Within PET-OMat-S (machine-learned potential), a substitutional Sb impurity at the S site (site 1 of 6) in VWS3Se in P3m1 (on 1 of 18 sublattice sites) (remark: doubtful: it includes the strain energy of another functional's geometry) is found to have a substitution energy E_sub of 2.11 eV.
Bi substituting for V in alpha-V2O5 in Pmmn (1 in 8) was studied in DFT (r2SCAN), where its substitution energy E_sub equals 7.28 eV.
Within r2SCAN+rVV10, a substitutional Rh impurity at the Ir site in Ir3Fe in Pm-3m (on 1 of 24 sublattice sites) (remark: doubtful: it includes the strain energy of another functional's geometry) is found to have a substitution energy E_sub of -0.10 eV.
A substitutional Ag impurity at the Zn site in ZnHgSe2 in P-4m2 (on 1 of 8 sublattice sites) was studied in DFT (r2SCAN), where its substitution energy E_sub equals 1.89 eV.
A substitutional Sn impurity at the Si site in monoclinic Cu2SiS3 (on 1 of 6 sublattice sites) was studied in PET-MAD-S 1.6 (machine-learned potential), where its substitution energy E_sub equals 0.91 eV.
B substituting for C in tetragonal YC2 in I4/mmm (1 in 16) was studied in DFT (PBEsol), where its substitution energy E_sub equals 0.51 eV.
Within hybrid DFT (HSE06), a substitutional Ca impurity at the Na site (site 2 of 2) in Sn2Na3F6Cl in R-3c (on 1 of 6 sublattice sites) (remark: doubtful: it includes the strain energy of another functional's geometry) is found to have a substitution energy E_sub of -1.08 eV.
Within PET-OMAD-S+D3(BJ) (machine-learned potential), Al substituting for Ga (site 4 of 4) in HgGa4Sb4Se in R3m (1 in 16) is found to have a substitution energy E_sub of 0.10 eV.